Q: What does DFT (LDA) give for a Hg2MgTe3(010) slab in Imm2 (thickness t = 13.8 Å)?
A: The ionization potential (IP) is 5.48 eV.

Q: What does r2SCANh give for Fe2Cs2TeI7 in P1 (dopants on mutually distant sites) (remark: not the ground state)?
A: The computed maximum bandgap in the neighbourhood of the Fermi energy is 0.680 eV, the computed gap between the highest occupied and lowest unoccupied levels is 0.680 eV, the total spin moment per cell is 18 μB and the maximum local spin moment is 3.770 μB.

Task: estimate the DFT (LDA) result for Y substituting for U in URu2Si2 in C2/m (1 in 6) (remark: doubtful: it includes the strain energy of another functional's geometry).
Answer: ΔE_sub -1.86 eV

Task: estimate the DFT-HSE06 result for a CuNb5(101) slab in P4/mmm (thickness t = 12.4 Å) (remark: doubtful: it includes the strain energy of another functional's geometry).
Answer: surface energy γ 2.47 J/m^2

Task: estimate the OFR2 result for Al3ZrHfSc in Imm2 (remark: doubtful: it includes the strain energy of another functional's geometry).
Answer: formation energy from the elements -0.43 eV/atom

Q: What does HLE17 give for TaZrN3 in Pnma?
A: The computed direct band gap is 0.184 eV.

Q: What does DFT-PBEsol give for a neutral Ti vacancy in a sheet of TiHf2Se6 (36-atom supercell)?
A: The vacuum work function is 5.96 eV.

Task: estimate the r2SCAN+D3(BJ) result for Ga substituting for In (site 1 of 4) in In2AlAs3 in P1 (1 in 12).
Answer: computed maximum bandgap in the neighbourhood of the Fermi energy 0.798 eV and computed gap between the highest occupied and lowest unoccupied levels 0.798 eV

Q: What does SevenNet-0 (machine-learned potential) give for Zr3HfY3LaO14 in R-3m?
A: The formation energy from the elements is -3.49 eV/atom.

Task: estimate the PBEsol+DMFT result for GaInFeSe4 in I-4.
Answer: largest screened d-shell local moment in the paramagnetic phase 3.302 μB and largest unscreened (instantaneous) d-shell local moment 3.378 μB

Task: estimate the DFT-HSE06 result for the (110) surface of FePt4Zn in P4/mmm (3.9 Å film).
Answer: magnetic moment 0.76 μB per atom

Task: estimate the DFT-PBEsol result for W5NbTa3 in Imm2.
Answer: DOS near E_F (about ±0.4 eV) 0.641 states/eV per atom and Nb4W5–Ta4W5 mixing energy (I4/mmm endmembers as reference) -0.290 meV/atom

Task: estimate the DFT-r2SCAN result for Mo2W3Nb in P4/mmm.
Answer: lattice parameter a 3.180 Å and lattice parameter c 9.561 Å

Task: estimate the HSE12 result for the (110) surface of Mn2As2O7 in C2/m (5.2 Å film) (remark: not the ground state).
Answer: ionization potential (IP) 7.97 eV

Q: What does optB88-vdW give for neutral antisite In on the Pd sublattice in InPd2RhSc4 in R-3m (32-atom supercell)?
A: The DOS near E_F (about ±0.4 eV) is 0.692 states/eV per atom.

Task: estimate the DFT-r2SCAN result for substitutional Hf on the Zr site in Zr3Y5N8 in R-3m (substitution level 1/6).
Answer: lattice parameter a 6.712 Å, lattice parameter c 16.54 Å, mean dopant–neighbour distance over the 6 closest atoms 2.289 Å and atomic volume change ΔΩ/Ω_0 -0.259 %

Q: What does r2SCAN+rVV10 give for Mo3TaS7Te in P3m1?
A: The lattice parameter a is 3.256 Å and the lattice parameter c is 25.05 Å.

Q: What does PBEsol+DMFT give for Co2HfSc in P4/mmm?
A: The largest screened d-shell local moment in the paramagnetic phase is 0.378 μB, the largest unscreened (instantaneous) d-shell local moment is 1.459 μB and the quasiparticle mass enhancement 1/Z is 1.682.

Q: What does DFT-r2SCAN give for S substituting for Se (6-fold site) in a sheet of Bi2Se2Te (1 in 14) (remark: doubtful)?
A: The electron affinity is 4.49 eV.

Q: What does DFT (LDA) give for an ordered W0.2Mo0.8Ge2(010) slab in Fmmm (thickness t = 8.2 Å) (remark: doubtful: it includes the strain energy of another functional's geometry)?
A: The surface energy γ is 1.79 J/m^2.

Task: estimate the HSE12 result for AgGeTaO5 in C2/c.
Answer: computed maximum bandgap in the neighbourhood of the Fermi energy 4.477 eV and computed gap between the highest occupied and lowest unoccupied levels 4.477 eV

Task: estimate the DFT-PBEsol result for substitutional Si on the Al site in AlLiCs2Cl6 in Fm-3m (substitution level 1/4).
Answer: computed maximum bandgap in the neighbourhood of the Fermi energy 2.125 eV and computed gap between the highest occupied and lowest unoccupied levels 0.271 eV

Task: estimate the HSE06+D3(BJ) result for an isolated sheet of Bi2BaO4 in C2/m (layer number N = 1).
Answer: computed direct band gap 4.428 eV

Task: estimate the HISS result for a Ga3ZnCo4(110) slab in P4/mmm (thickness t = 6.0 Å).
Answer: computed bandgap 0.00 eV